First-principles data

Q: What does r2SCAN meta-GGA give for K2Ge2S5·H2O (P1)?
A: The heat of formation is -0.9 eV atom⁻¹.

Q: What does r2SCAN+rVV10 give for nitrogen trifluoride (R3c)?
A: The heat of formation is -0.6 eV atom⁻¹.

Q: What does r2SCAN+D4 give for Mo$_{4}$P$_{3}$Te$_{2}$ (P6$_{3}$/mmc)?
A: The heat of formation is -0.6 eV atom⁻¹.

Task: estimate the r2SCAN meta-GGA result for CaDyN$_{2}$NbO$_{4}$Ti (Pm).
Answer: heat of formation -2.8 eV atom⁻¹